According to PBEsol, the (0001) facet of cobalt metal in P6/mmm, #191 (film thickness 8.0 Å) has a surface energy per unit area of 2.70 J/m². Experiment gives Co (Fm-3m) a mean surface energy of 1.95 J/m² (solid-vapour, near melting point).

According to r2SCAN, an Al substitutional on Si in Cs2 H6 Si1 in Fm-3m, #225 (sublattice concentration 1/8) has a ΔE_sub of 1.97 eV.

At the r2SCAN level, ordered BaPdSe0.5S1.5 in Pm, #6 shows an average volume per atom of 26.6 Å³ per atom.

At the r²SCAN+D3(BJ) level, TiSn4S9Se in Cm shows a mean interlayer d-spacing of 5.945 Å.

According to optPBE-vdW, the (110) facet of potassium hexabromoosmate(IV) in C2/m, #12 (film thickness 11.7 Å) (remark: doubtful: it includes the strain energy of another functional's geometry) has a surface energy per unit area of 0.17 J/m².

At the vdW-DF2 level, the (100) facet of Ca1 Ga2 Ni1 Ru1 in I-4m2, #119 (film thickness 6.2 Å) shows a computed band gap E_g of 0.00 eV.

At the r2SCAN level, a Si substitutional on Al in Al1 Ni2 O4 in I41/amd, #141 (sublattice concentration 1/4) shows an a-axis lattice constant of 5.706 Å, a c of 8.106 Å, an average distance from the dopant site to its 4 nearest neighbors of 1.655 Å and a volumetric strain based on volume per atom of -0.366 %.

According to PBEsol, the (100) facet of ordered PdTeSe0.5S0.5 in P21, #4 (film thickness 12.2 Å) has a work function φ of 4.83 eV.

According to HSE06, the (100) facet of In1 S2 Se2 Ta2 in Imm2, #44 (film thickness 6.8 Å) has an ionization energy of 4.44 eV.

At the BLYP level, an Au substitutional on Nb in Nb3 Te4 in P63/m, #176 (sublattice concentration 1/12) shows a DOS near E_F (about ±0.4 eV) of 0.468 states/eV per atom.

According to N12, the (010) surface of VMo3 in Immm (8.7 Å film) (remark: doubtful) has a DOS near E_F (about ±0.2 eV) of 0.827 states/eV per atom.

At the TM level, a (0001)-oriented film of Co3 Pd1 (ca. 8 Å thick, outermost palladium exchanged for tungsten) shows a work function φ of 5.25 eV.